{"compound": "(100)-oriented potassium tin tribromide surface", "space_group": "Cmcm", "system": "8.6 Å film", "method": "r2SCAN", "computed band gap [eV]": 2.52}